Simulation summary

We ran r2SCAN on hexagonal Ru (P63/mmc) ((11-22)[-1-123] shear loading, all other σ_ij = 0) (remark: past the first instability in r2SCAN) and found that its length of the most stretched Ru–Ru bond at 10.5% shear strain is 2.779 angstrom, its length of the most stretched Ru–Ru bond at 12.2% shear strain is 2.812 angstrom, its length of the most stretched Ru–Ru bond at 14% shear strain is 2.847 angstrom, its length of the most stretched Ru–Ru bond at 15.1% shear strain is 2.875 angstrom, its length of the most stretched Ru–Ru bond at 16.3% shear strain is 2.904 angstrom and its length of the most stretched Ru–Ru bond at 17.5% shear strain is 2.936 angstrom.